First-principles data

[r2SCAN] CuIn3Se5 (Fdd2): E_f = -0.64 eV atom⁻¹
[r2SCAN] ScHf7O16 (Fm-3m): E_f = -3.61 eV atom⁻¹
[r2SCAN+rVV10] Ga2OSc6 (No. 225): E_f = -1.07 eV atom⁻¹
[r2SCAN+rVV10] CsGeS5Ta (No. 2): E_f = -1.03 eV atom⁻¹
[r2SCAN+rVV10] Ga3Y (No. 194): E_f = -0.60 eV atom⁻¹
[HSE06] Ca2SiO4 (Fd-3m): E_f = -2.92 eV atom⁻¹ [lab value: Ca2SiO4 (β, P21/c): formation enthalpy -2308.5 kJ/mol (298 K)]
[r2SCAN+rVV10] Li5O5Sb (No. 12): E_f = -2.04 eV atom⁻¹
[r2SCAN+U] Zn7Mo6O24 (P-1): E_f = -1.82 eV atom⁻¹
[r2SCAN+rVV10] Co2Nb4Te13 (C2/m): E_f = -0.36 eV atom⁻¹
[r2SCAN+rVV10] Ti4CuN2 (Cmcm): E_f = -1.30 eV atom⁻¹
[r2SCAN] Ge4Sc2Ta3 (No. 14): E_f = -0.57 eV atom⁻¹
[optB86b-vdW] InS3Sc (No. 36): E_f = -1.28 eV atom⁻¹